Simulation summary

compound	space group	system	method	result
Ti3GaN	Cmcm	temperature: 300	PET-OMAD, anharmonic (SCPH), on a structure that the potential relaxed and DFT didn't	lowest static phonon frequency in the supercell at 300 K (SCPH, machine-learned potential) 71 cm^-1; static frequency of the softest cell-doubling mode at 300 K (SCPH, machine-learned potential) 80 cm^-1; lattice anharmonicity σ for thermal plus zero-point displacements at 300 K by SCPH with a machine-learning force field 0.16; vibrational contribution to the free energy at 300 K by SCPH with a machine-learned force field (MLFF) 23.2 meV per atom; SCPH stabilisation temperature with a machine-learned force field 0.0 K; anharmonicity measure σ^A at 300 K without zero-point motion (SCPH, machine-learned potential) 0.14
Ti4Rh7Si6	Im-3m	temperature: 300	PET-MAD, anharmonic (SCPH), on a structure that the potential relaxed and DFT didn't	lowest static phonon frequency in the supercell at 300 K (SCPH, machine-learned potential) 49 cm^-1; static frequency of the softest cell-doubling mode at 300 K (SCPH, machine-learned potential) 49 cm^-1; lattice anharmonicity σ for thermal plus zero-point displacements at 300 K by SCPH with a machine-learning force field 0.21; vibrational contribution to the free energy at 300 K by SCPH with a machine-learned force field (MLFF) 0.5 meV per atom; SCPH stabilisation temperature with a machine-learned force field 0.0 K; anharmonicity measure σ^A at 300 K without zero-point motion (SCPH, machine-learned potential) 0.20
Ti4Co7Si6	Im-3m	temperature: 300	PET-MAD, anharmonic (SCPH), on a structure that the potential relaxed and DFT didn't	lowest static phonon frequency in the supercell at 300 K (SCPH, machine-learned potential) 72 cm^-1; static frequency of the softest cell-doubling mode at 300 K (SCPH, machine-learned potential) 81 cm^-1; lattice anharmonicity σ for thermal plus zero-point displacements at 300 K by SCPH with a machine-learning force field 0.17; vibrational contribution to the free energy at 300 K by SCPH with a machine-learned force field (MLFF) 17.8 meV per atom; SCPH stabilisation temperature with a machine-learned force field 0.0 K; anharmonicity measure σ^A at 300 K without zero-point motion (SCPH, machine-learned potential) 0.16
Sc4Mg3Cu	P4/mmm	temperature: 300	PET-MAD, anharmonic (SCPH), on a structure that the potential relaxed and DFT didn't	lowest static phonon frequency in the supercell at 300 K (SCPH, machine-learned potential) 34 cm^-1; static frequency of the softest cell-doubling mode at 300 K (SCPH, machine-learned potential) 34 cm^-1; lattice anharmonicity σ for thermal plus zero-point displacements at 300 K by SCPH with a machine-learning force field 0.25; vibrational contribution to the free energy at 300 K by SCPH with a machine-learned force field (MLFF) -21.7 meV per atom; SCPH stabilisation temperature with a machine-learned force field 0.0 K; anharmonicity measure σ^A at 300 K without zero-point motion (SCPH, machine-learned potential) 0.24
Zr4Rh7Si6	Im-3m	temperature: 300	PET-MAD, anharmonic (SCPH), on a structure that the potential relaxed and DFT didn't	lowest static phonon frequency in the supercell at 300 K (SCPH, machine-learned potential) 61 cm^-1; static frequency of the softest cell-doubling mode at 300 K (SCPH, machine-learned potential) 63 cm^-1; lattice anharmonicity σ for thermal plus zero-point displacements at 300 K by SCPH with a machine-learning force field 0.18; vibrational contribution to the free energy at 300 K by SCPH with a machine-learned force field (MLFF) -1.6 meV per atom; SCPH stabilisation temperature with a machine-learned force field 0.0 K; anharmonicity measure σ^A at 300 K without zero-point motion (SCPH, machine-learned potential) 0.17
Sr2Nb5O9	P4/mmm	temperature: 300	PET-MAD, anharmonic (SCPH), on a structure that the potential relaxed and DFT didn't	lowest static phonon frequency in the supercell at 300 K (SCPH, machine-learned potential) 38 cm^-1; static frequency of the softest cell-doubling mode at 300 K (SCPH, machine-learned potential) 38 cm^-1; lattice anharmonicity σ for thermal plus zero-point displacements at 300 K by SCPH with a machine-learning force field 0.22; vibrational contribution to the free energy at 300 K by SCPH with a machine-learned force field (MLFF) 20.4 meV per atom; SCPH stabilisation temperature with a machine-learned force field 0.0 K; anharmonicity measure σ^A at 300 K without zero-point motion (SCPH, machine-learned potential) 0.21
BaPd2InSn	P4/nmm	temperature: 300	PET-MAD, anharmonic (SCPH), on a structure that the potential relaxed and DFT didn't	lowest static phonon frequency in the supercell at 300 K (SCPH, machine-learned potential) 12 cm^-1; static frequency of the softest cell-doubling mode at 300 K (SCPH, machine-learned potential) 12 cm^-1; lattice anharmonicity σ for thermal plus zero-point displacements at 300 K by SCPH with a machine-learning force field 0.32; vibrational contribution to the free energy at 300 K by SCPH with a machine-learned force field (MLFF) -64.3 meV per atom; SCPH stabilisation temperature with a machine-learned force field 70 K; anharmonicity measure σ^A at 300 K without zero-point motion (SCPH, machine-learned potential) 0.31
Ag2MoO4	Fd-3m	temperature: 300	PET-MAD, anharmonic (SCPH), on a structure that the potential relaxed and DFT didn't	lowest static phonon frequency in the supercell at 300 K (SCPH, machine-learned potential) 24 cm^-1; static frequency of the softest cell-doubling mode at 300 K (SCPH, machine-learned potential) 24 cm^-1; lattice anharmonicity σ for thermal plus zero-point displacements at 300 K by SCPH with a machine-learning force field 0.28; vibrational contribution to the free energy at 300 K by SCPH with a machine-learned force field (MLFF) -1.6 meV per atom; SCPH stabilisation temperature with a machine-learned force field 0.0 K; anharmonicity measure σ^A at 300 K without zero-point motion (SCPH, machine-learned potential) 0.29
Ag2Ga2TeSe3	C2	temperature: 300	PET-MAD, anharmonic (SCPH), on a structure that the potential relaxed and DFT didn't	lowest static phonon frequency in the supercell at 300 K (SCPH, machine-learned potential) 20 cm^-1; static frequency of the softest cell-doubling mode at 300 K (SCPH, machine-learned potential) 24 cm^-1; static frequency of the lowest-lying zone-centre optic mode, provided it is polar, at 300 K by SCPH with a machine-learning interatomic potential 23 cm^-1; lattice anharmonicity σ for thermal plus zero-point displacements at 300 K by SCPH with a machine-learning force field 0.29; vibrational contribution to the free energy at 300 K by SCPH with a machine-learned force field (MLFF) -50.4 meV per atom; SCPH stabilisation temperature with a machine-learned force field 0.0 K